BLYP gives the (11-20) surface of YAlO3 (R-3c) (8.0 Å film) (remark: doubtful: it includes the strain energy of another functional's geometry) a surface energy of 1.08 J/m².
DFT-PBE gives VPtNi (Imm2) an energy of formation of -0.44 eV per atom.
SevenNet-0+D3(BJ) (machine-learned potential) gives Nb5TaO15 (P1) a transverse speed of sound in a polycrystal of 2.884 km/s and an elastic Debye temperature of 406.1 K.
DFT-PBE predicts that a N_C center in InZr2C MAX phase (sublattice concentration 1/8) has a density of states within about 0.4 eV of the Fermi level of 0.321 states/eV per atom.